HSE06 + SOC gives electron carriers in monoclinic Ir4Si5 (P21/m) a Seebeck coefficient at 300 K and a carrier concentration of 1e+18 cm⁻³ of -1 μV/K, a Seebeck coefficient at 300 K and a carrier concentration of 1e+19 cm⁻³ of -1 μV/K and a Seebeck coefficient at 300 K and a carrier concentration of 1e+20 cm⁻³ of -1 μV/K.
HSE06 + SOC gives p-type carriers in monoclinic AgSnAsTe3 (P21/m) a Seebeck coefficient at 300 K and a carrier concentration of 1e+21 cm⁻³ of 27 μV/K.